Computed values

Q: What does G0W0 with the Bethe-Salpeter equation (from r2SCAN) give for KAcS2 (space group R-3m, #166)?
A: The energy of the lowest direct exciton by G0W0 and the Bethe-Salpeter equation is 4.15 eV and the calculated binding energy of the exciton that the optical gap counts is 0.49 eV.

Q: What does r2SCAN give for HfNb (space group Imma, #74)?
A: The density is 11.22 g/cm³, the energy above competing phases is 50 meV/atom, the cohesive energy is 6.35 eV/atom and the states at Fermi level is 1.36 per eV per atom.

Q: What does r2SCAN give for MgFe2As2 (space group P2/c, #13)?
A: The volume is 17.8 Å³/atom.

Q: What does r2SCAN give for Y3ZrO (space group Pm-3m, #221)?
A: The density is 5.45 g/cm³, the energy above competing phases is 157 meV/atom and the states at Fermi level is 1.14 per eV per atom.

Q: What does r2SCAN give for ordered CdSiAs1.5P0.5 (space group C2, #5)?
A: The volume is 23.2 Å³/atom.

Q: What does r2SCAN give for CuAuGa2Te4 (space group I-4, #82)?
A: The volume is 28.6 Å³/atom.

Q: What does r2SCAN, without spin-orbit coupling give for ZnIn2As2Br2 (space group Pmn21)?
A: The mean electron effective mass is 0.16 m_e.

Q: What does r2SCAN give for Na2TiF6 (space group R3)?
A: The hydrostatic piezoelectric coefficient is 3.1 pC/N, the least principal strain coefficient in a field along the polar axis is -1.5 pC/N, the largest piezoelectric shear coefficient is 10.1 pC/N and the largest coupling of a shear thickness vibration is 2.7 %.

Task: estimate the r2SCAN result for SrLa2Nb2WO12 (space group P21/c, #14).
Answer: shear modulus 31 GPa and Young's modulus 85 GPa

Task: estimate the r2SCAN result for Th3Sb4 (space group I-43d, #220) (temperature: 600, carriers: electrons, doping: 19).
Answer: polar phonon's effective energy 19 meV and longitudinal modulus, as AMSET was given it 141 GPa

Task: estimate the HSE06 result for ordered Cu2MgHf0.5Ti0.5O4 (space group C2, #5).
Answer: formation energy -2.17 eV/atom

Q: What does HSE06 give for Li6ZnO4 (space group P42/nmc, #137)?
A: The calculated least direct gap is 5.50 eV.

Q: What does r2SCAN give for W2IrN (space group P-6m2)?
A: The shear modulus is 199 GPa and the Young's modulus is 509 GPa.

Q: What does r2SCAN give for CuBe2BS4 (space group I-42m, #121)?
A: The net magnetic moment is 0.00 μB/atom.

Q: What does Boltzmann equation in r2SCAN+U give for tristrontium uranate (space group P21/c, #14) (temperature: 600)?
A: The mean width of the phonons, as a share of their frequency, at 600 K by the Boltzmann equation in r2SCAN+U is 14.6 %.

Task: estimate the HSE06 result for silver metasilicate (space group Pca21, #29).
Answer: calculated least direct gap 2.08 eV

Task: estimate the r2SCAN result for ErMgHg2 (space group Fm-3m, #225).
Answer: volume 22.1 Å³/atom

Task: estimate the Boltzmann equation in the hybrid HSE06 result for ordered W0.5Mo0.5GeAs (space group Cm, #8) (temperature: 300).
Answer: mean width of the phonons, as a share of their frequency, at 300 K by the Boltzmann equation in HSE06 0.26 % and share of the lattice thermal conductivity that is tunnelling between modes at 300 K by the Boltzmann equation in HSE06 0.21 %

Task: estimate the r2SCAN, for one domain at 0 K result for tribasic sodium phosphate (space group Pmn21, #31).
Answer: size of the longitudinal piezoelectric coefficient d along c 12.8 pC/N

Task: estimate the r2SCAN result for Mo3C2 (space group Fddd, #70).
Answer: density 8.96 g/cm³, energy above competing phases 102 meV/atom, cohesive energy 6.46 eV/atom and states at Fermi level 0.50 per eV per atom

Q: What does rev-vdW-DF2 give for CdAs2Cl2 (space group R-3m, #166)?
A: The volume is 25.5 Å³/atom.

Task: estimate the HSE06 result for SiSF8 (space group P21/m, #11).
Answer: calculated least direct gap 7.72 eV

Task: estimate the PBEsol result for B2 ScIr.
Answer: net magnetic moment 0.00 μB/atom

Q: What does HSEsol, of the electrons alone, at long wavelengths give for OsGaAl (space group Fdd2, #43)?
A: The birefringence is 0.395 and the refractive index is 4.180.